amorphous 5:1:3 indium-gallium-zinc oxide, O atom (bonded to 3 In and 1 Zn; 3.49 Å from the defect) at an O vacancy (charge +2; the missing O was bonded to 2 In and 1 Zn; nearest metals Zn at 2.2 Å, In at 2.3 Å, In at 2.7 Å, Zn at 3.2 Å and In at 3.3 Å) by LAK on r²SCAN geometries (remark: such values missed their lab check; a learned potential made the glass) → electric quadrupole coupling constant C_Q of the O-17 nucleus -1.04 MHz
bare TiN(100), reaction MoCl5 → MoCl4* + Cl* at a full inhibitor layer of 1-hexyne (bound by BuCCH → C6H9* + ½ H2; 5.6 per nm²), less one molecule per cell,, 1.78 nm² cell by r²SCAN+rVV10 (remark: not checked against measurements; other bonds change too; the inhibitors move aside, over an unknown barrier) → E(adsorbed products) − E(separated reactants) -4.20 eV
Ti(CH3C(CH2)CH3)CpCl2 adsorbed on Al-terminated γ-TiAl(110) by RPBE//rev-vdW-DF2 (remark: the same calculation in rev-vdW-DF2 missed its lab check) → formation energy w.r.t. Ti(s) + CH4(g) + HCl(g) + H2(g) 7.31 eV
amorphous indium zinc oxide with an atomic In:Zn ratio of 1:1, H atom (neighbours In at 1.87 Å (which has 4 O), In at 2.08 Å (5 O), In at 2.43 Å (5 O); nearest O at 2.54 and 2.55 Å) at an O vacancy holding one H (charge +1; as H on metal; the missing O was bonded to 4 In; nearest metals In at 2.1 Å, In at 2.2 Å, In at 2.2 Å, In at 2.4 Å and Zn at 3.5 Å) by HSE06 on r²SCAN geometries (remark: such values missed their lab check, which had only other elements; a learned potential made the glass) → ²H quadrupolar coupling constant (C_Q) 0.039 MHz, electric field gradient asymmetry parameter 0.17
bare W(110) versus amorphous SiO2 with 4.1 OH per nm², initial uptake of trichloro(cyclopentadienyl)hafnium with no inhibitor, precursor at 10 Pa by transition-state theory on r²SCAN+rVV10 (no better than guessing on published processes) (remark: this method missed its lab check on sticking probabilities; first steps on ideal surfaces, not a film's selectivity; one patch of a glass that a learned potential made; the slab has a lower form; this approach missed its lab check on selectivity; uptake on SiO2 may be too low; uptake on W(110) may be too high) → log10 of the W(110)/SiO2 uptake rate ratio at 150 °C 1.2, log10 of the W(110)/SiO2 uptake rate ratio at 250 °C 2.2, log10 of the W(110)/SiO2 uptake rate ratio at 350 °C 2.8
gaseous Pb(OH) by PBE0-D3(BJ) → Pb-O bond length (central atom to ligand) 2.089 Å, IAO atomic charge at the Pb center 0.48 e, Bader partial charge on the Pb centre 0.61 e
gaseous AcOMe, name: methyl acetate by ωB97M-V//ωB97X-D3(BJ) (remark: not checked against measurements; the ion is at best metastable) → electron affinity (adiabatic, anion in loosely held pieces) -0.37 eV, VDE of the anionic complex of weakly interacting fragments 3.82 eV
SiH2(NEt2)2 adsorbed on β-Si3N4(0001) with 6.0 F and 6.0 NH per nm², non-dissociative adsorption, θ = 0.67 nm⁻² by r²SCAN+rVV10 → shortest nonbonded H···H distance between adsorbate and surface 2.03 Å
amorphous SiO2 (low density), one CO molecule, lowest-energy site in one cell, centered 3.05 Å from the nearest atom of the pristine glass, shortest contact C–O 2.93 Å by r²SCAN on r²SCAN+rVV10 geometries (remark: not checked against measurements; the glass is a bond-switching model) → E_sol (vs. free gas, < 0 if bound) -0.07 eV
single Mo adatom on the Cu_0.75Ag_0.25 top layer of Cu(100) by r²SCAN+rVV10 (remark: this method missed its lab check on metal adatoms; the added element's arrangement is assumed; one such structure, met by chance) → adsorption energy referenced to the free atom, for the incorporated or reconstructed state -3.143 eV
wurtzite AlN with In on 8.33% of the cation sites, stress-free, one quasi-random Al44In4N48 cell, single domain by hybrid DFT (HSE06) (remark: not checked against measurements) → piezoelectric coefficient e33 1.45 C m⁻², piezoelectric coefficient e31 -0.60 C m⁻², piezoelectric coefficient e15 -0.34 C m⁻², e31,f -1.02 C m⁻²
SiClF2* → SiF2* + Cl* on Co/Si-terminated CoSi(100) by RPBE//rev-vdW-DF2 (remark: the top lies below the separated reactants or products) → transition-state energy relative to the adsorbed reactant 0.12 eV
InGaZnO4 quenched into the amorphous state at 270 K ps⁻¹, O atom (bonded to 3 In at 2.04 to 2.08 Å), defect-free quenched configuration #2 by r²SCAN with semicore states (remark: such values missed their lab check; a learned potential made the glass) → electric quadrupole coupling constant C_Q of the O-17 nucleus 4.53 MHz
Ti at the coincidence boundary between Ru (0001) and trigonal α-quartz SiO2 (0001) terminated by O, one solute atom per 0.82 nm², with SiO2 strained -0.9% and -0.9% to fit a 13:4 surface-cell match at 13.9° rotation by DFT (r2SCAN) (remark: not checked against measurements; an idealized interface, with no sites tried inside the SiO2; a lower, rearranged form isn't counted) → impurity segregation energy from substitutional solution in bulk ruthenium, energetically most favourable site (negative if bound) -2.54 eV
perovskite-phase SrTiO3 with La occupying 1 of the Sr sites and Al occupying 1 of the Ti sites in 4 formula units, lowest arrangement found, (001) film clamped to the lattice of SrMoO3, space group P1, pseudocubic axes a ≤ b by PBEsol on r²SCAN+rVV10 geometries (remark: not checked against measurements; for one orientation of the dopants) → average Born effective charge of Sr along the a axis 2.61 e, mean Born effective charge Z*_bb of Sr 2.59 e, avg. Sr Born effective charge (BEC, cc component) 2.57 e, average Born effective charge of La along the a axis 4.33 e, mean Born effective charge Z*_bb of La 4.25 e, avg. La Born effective charge (BEC, cc component) 4.10 e
Co–Ba pair (neutral atoms, isolated), lowest electronic state found, interaction energy divided by the bare nuclear Coulomb repulsion by scalar-relativistic r²SCAN (remark: not checked against measurements) → screening function at r = 0.3 Å 0.126, screening function at r = 0.35 Å 0.0986, screening function at r = 0.4 Å 0.0790, screening function at r = 0.45 Å 0.0629, screening function at r = 0.5 Å 0.0497, screening function at r = 0.6 Å 0.0324
gas-phase reaction GeCl3(O2CH) → GeCl3 + O2CH by a collision-limit estimate on r²SCAN-D4//PBE0-D3(BJ) (remark: not checked against measurements) → common logarithm of an upper bound on the high-pressure-limit rate constant in s⁻¹ at 200 °C -16.1, common logarithm of an upper bound on the high-pressure-limit rate constant in s⁻¹ at 300 °C -10.0, common logarithm of an upper bound on the high-pressure-limit rate constant in s⁻¹ at 400 °C -5.6
hafnium zirconate (space group P-1, #2), Cu dopant on a Zr site, ordered phase of the alloy by hybrid DFT (HSE06) (remark: less sure for a partly filled d or f shell; a charge may not be stable; the host's gap may be too narrow; this method missed its lab check) → (+2/+1) thermodynamic transition level above the valence band edge 0.65 eV, (+2/+1) thermodynamic transition level below the conduction band edge 4.79 eV
gaseous MoCl3(OiPr), name: trichloro(isopropoxo)molybdenum by ωB97X-D3(BJ) → Hirshfeld charge of the molybdenum atom 0.66 e, minimum Hirshfeld charge on a single Cl atom -0.20 e, maximum Cl partial atomic charge (Hirshfeld) -0.19 e, Hirshfeld partial charge of the isopropoxo ligand -0.05 e, Hirshfeld spin population on the Mo atom 1.54, minimum stockholder (Hirshfeld) spin population at an individual Cl atom 0.11
hydroxylated anatase TiO2(001) (4.7 terminal OH per nm²) with adsorbed Si2Cl6, non-dissociative adsorption, θ = 0.78 nm⁻² by ωB97M-V//r²SCAN+rVV10 (remark: not checked against measurements; the real surface's reconstruction is left out) → E_slab+ads − E_slab − E_ads,free -1.07 eV
IrAl (space group Pm-3m), free-standing 1.33 nm diameter [111] nanowire, 54 atoms per repeat, as Al27Ir27, 300 K, current along the wire by DFT (r2SCAN) (remark: not checked against measurements; magnetic here, unlike the bulk, perhaps spuriously; functionals differ widely on its moments; its moments gain little, and may vanish with more k-points; the k-mesh may miscount a channel) → ballistic conductance 6.98 G₀, Sharvin conductance per unit area 0.387 ×10¹⁵ S/m², ballistic conductance per unit area normalised by its bulk value 1.26, fraction of bulk conductivity at the same constant scattering time 0.442, majority-spin fraction of the ballistic conductance 55 %
C vacancy near the interface of SiO2 on 4H-SiC(1-100), 4H-SiC region, 5.6 Å from interface no. 1, 4 Si in the site's first coordination shell by hybrid DFT (HSE06) (remark: one site in one model) → net spin moment, q = -4 0.00 Bohr magnetons, minimum silicon–silicon separation across the vacancy in the -4 charge state 2.40 Å
adsorbed BF + adsorbed H → adsorbed HF + adsorbed B over Mo(111) by optB88-vdW//rev-vdW-DF2 (remark: not checked against measurements) → reaction energy relative to isolated adsorbed species, without coadsorbate interactions 1.44 eV
amorphous HfO2 film surface with an areal OH density of 6.7/nm², reaction [C4H9S]* + Hf(MeCp)2Me2 → Me* + [C4H9S]Hf(MeCp)2Me (Hf(MeCp)2Me2 = dimethylbis(methylcyclopentadienyl)hafnium) at a full inhibitor layer of butanethiol (bound by BuSH + OH* → C4H9S* + H2O; 3.3 per nm²), less one molecule per cell,, 1.19 nm² supercell by HSE06-D3(BJ)//r²SCAN+rVV10 (remark: not checked against measurements; one patch of a glass that a learned potential made) → transition-state energy referenced to the reactants at infinite separation 0.31 eV, barrier height measured from the adsorbed state 1.30 eV, E(adsorbed products) − E(separated reactants) 0.23 eV, reaction energy from the separated reactants to the separated products 1.73 eV
substitutional chlorine impurity (Cl_O) in amorphous In-Ga-Zn-O of composition In:Ga:Zn = 5:1:6, site: O, original bonds: Zn 1.91/1.93/1.94/1.98 Å, Fermi level: CBM, reference states: ½Cl2 and ½O2 by hybrid DFT (HSE06) (remark: a learned potential made the glass; not checked against measurements; one site in one model) → formation energy of the defect in the +1 charge state 1.78 eV
the reaction SiH2I2* → SiHI2* + H* on Si-terminated hexagonal MoSi2(10-11) by harmonic transition-state theory on RPBE//rev-vdW-DF2 (remark: the surface itself rearranges; an adsorbate has partly split; the saddle is mainly another motion than the bond's breaking; further bonds break past the saddle) → common logarithm of the rate constant of the back reaction in s⁻¹ per site, at 300 °C and unit coverages 3.8
gas-phase reaction ZnMe(NEt2) → ZnMe + NEt2 by PBE0-D3(BJ) → Zn-N bond distance to the departing ligand in the reactant complex 1.816 Å, cumulative Wiberg-Mayer bond order of the leaving ligand to the remaining fragment 0.47, relaxed force constant of the cleaved bond, before cleavage 328 N/m, Bader charge of the leaving ligand in the reactant -0.55 e, bond snapping energy (electronic, unrelaxed fragments) 299 kJ mol⁻¹
zinc-blende ZnSe (space group F-43m), N on Se's site next to interstitial H, charge 0, C3v symmetry, local vibrational mode: the highest of 4, mainly a stretch of N-H by HSE06 at r²SCAN's lattice → harmonic wavenumber for a supercell of 64 lattice sites with single-k-point sampling 3440 cm⁻¹
[Pb(NH3)5]²⁺ dissolved in water, roughly square pyramidal, singlet by ωB97M-V/SMD//B3LYP-D4 with 12 explicit outer waters → total intrinsic atomic orbital (IAO) charge on the outer waters 0.15 e
Si substituting for Co at the asymmetric 61.9° grain boundary (1 -5 5)/(-7 -1 1) (Σ17) in fluorite CoSi2, most favorable arrangement found at an antisite density of 7.93 nm⁻² by r²SCAN + Landauer transport (remark: this method missed its lab check on pure metals' clean boundaries; includes any change in the boundary's own structure; a lower structure may exist; may depend on the cell's size; may not be converged) → excess specific resistance relative to the clean boundary -0.11 fΩ m²
dissociation step *CHCO → *CH + *CO on the (10-11) facet of Ru by harmonic transition-state theory on rev-vdW-DF2 (remark: this method missed its lab check on barriers) → log10(k_f/s⁻¹) at 200 °C 8.9, log10(k_f/s⁻¹) at 300 °C 9.8, log10(k_f/s⁻¹) at 400 °C 10.3, common logarithm of the rate constant of the back reaction in s⁻¹ per site, at 300 °C and unit coverages -2.0
Sc substituting for Al at the Σ3 (112)[1-10] symmetric tilt grain boundary in L12 Al3Sc, areal solute density 1.22 atoms/nm² by r²SCAN + Landauer transport (remark: this method missed its lab check on pure metals' clean boundaries; may not be converged) → excess specific resistance relative to the clean boundary 0.040 fΩ m², specific resistance 1.82 fΩ m², R̄ 50.5 %, specific Landauer conductance (per unit area) 0.2783 ×10¹⁵ S/m²